According to r²SCAN, BaPtGa3 [I4mm, no. 107] has a V/N of 21.8 Å³/atom.
At the HISS level, Fr2BaSrF6 [Fm-3m, no. 225] ((111) plane strained biaxially by +1%) shows a V/N of 24.2 Å³/atom.
According to r²SCAN, Ca2HfZrSbP3 [Pm] (at 4 GPa) has a V/N of 21.7 Å³/atom.
At the vdW-DF3-opt1 level, TaNb3V4Al4 [Pmm2, no. 25] ((001) plane strained biaxially by +1%) shows a V/N of 15.5 Å³/atom.
According to optB86b-vdW, VRhGe [F-43m, no. 216] has a V/N of 16.0 Å³/atom.
According to r²SCAN, Ge3Pb3C2 [R3m, no. 160] has a V/N of 21.7 Å³/atom.
At the LDA level, TaReS3Se [P3m1, no. 156] shows a V/N of 18.3 Å³/atom.
According to rigid-ion Morse (force field), Mg6ZnO7 [R-3m] (at 2 GPa) has a V/N of 9.4 Å³/atom.
At the GGA-PBEsol level, La3EuPo4 [Pm-3m, no. 221] (remark: doubtful) shows a V/N of 35.0 Å³/atom.
According to GGA-PBEsol, B2CSe [I-42d, no. 122] has a V/N of 9.7 Å³/atom.
At the r²SCAN+rVV10 level, PbBi2SnO6 [R3, no. 146] shows a V/N of 15.3 Å³/atom.
According to MACE-MPA-0 (machine-learned potential), TaVSn [Imma, no. 74] has a V/N of 17.7 Å³/atom.